{"formula": "CoMg2In2", "sg": "P4/mmm", "xc": "mBEEF", "remark": "doubtful: the cell and its end members may not have kept one structure", "mixing energy relative to CoIn₄ and CoMg₄ in the Pm3̄m structure [meV/atom]": -88.42}